DFT results

With HSE06 ΔSCF on r2SCAN+rVV10 geometries, we obtain for a C atom (in C2H5O; bonded to 3 H and C) of reacted Si(OEt)4 (split into C6H15O3Si (on O) and C2H5O (on Si)) on surface of dried amorphous SiO$_2$, with exposed Si atoms under strain and 1.4 free OH per square nanometre (coverage 0.69 per nm²) (remark: its lab check passed, but had no case like this; one small patch, and a learned potential made the glass; the surface is metastable, as it has a lower form; other products may be lower) a core-level C 1s binding energy (from the vacuum level of the adsorbate-free surface, calibrated to one measured line) of 290.64 eV.
Calculations on a C atom (bonded to H and 2 C, and to O of the surface) of intact adsorbed benzaldehyde on Ru(0001) with a quarter monolayer of atomic oxygen adsorbed at hcp hollows in a (2×2) arrangement (coverage 0.99 per nm²) with PBEsol ΔSCF on r2SCAN+rVV10 geometries (remark: its lab check passed, but had no case like this; a bond of the surface opens) yield a core-level C 1s binding energy (from the Fermi level, calibrated to one measured line) of 285.87 eV.